Computed values

PET-MAD-S 1.6 (machine-learned potential) predicts that Ga$_{2}$PSb (R3m) (biaxially strained by -3% in the (0001) plane) has a strain energy per atom of 18.62 meV atom⁻¹ and a ⟨σ$_{∥}$⟩ (tension positive) of -4.283 GPa.

DFT (PBE) predicts that In$_{3}$PAsSb (Imm2) (biaxially strained by +1.5% in the (001) plane) has a strain energy per atom of 2.455 meV atom⁻¹ and a ⟨σ$_{∥}$⟩ (tension positive) of 0.949 GPa.

GFN1-xTB (tight binding) predicts that Si$_{2}$GeSn (P3m1) (under uniaxial strain of +2.25% in the [11$\bar{2}$0] direction, other dimensions fixed) has a strain energy per atom of 3.950 meV atom⁻¹ and a σ (uniaxial, tension positive) of 2.163 GPa.

MACE-MPA-0 (machine-learned potential) predicts that diamond (carbon) (-3% [001] uniaxial strain) has a strain energy per atom of 11.52 meV atom⁻¹ and a σ (uniaxial, tension positive) of -21.95 GPa.

DFT (PBE) predicts that an atomically thin sheet of WMoO$_{6}$ (-0.75% equibiaxial in-plane strain) has a strain energy per atom of 1.682 meV atom⁻¹ and a mean normal membrane stress (tension positive) of -1.588 N/m.

PBEsol+D3(BJ) gives In$_{2}$GaAs$_{3}$ (P6$_{3}$mc) (biaxially strained by -1% in the (0001) plane) a strain energy per atom of 2.410 meV atom⁻¹ and a ⟨σ$_{∥}$⟩ (tension positive) of -1.381 GPa.

DFT (PBEsol) gives CuAlO2 (Pna21) (+3% biaxial strain in the (010) plane) a strain energy per atom of 9.434 meV atom⁻¹ and a ⟨σ$_{∥}$⟩ (tension positive) of 4.881 GPa.

DFT (PBEsol) gives Ga3AlN4 (P3m1) (+2% biaxial strain in the (0001) plane) a strain energy per atom of 11.58 meV atom⁻¹ and a ⟨σ$_{∥}$⟩ (tension positive) of 8.057 GPa.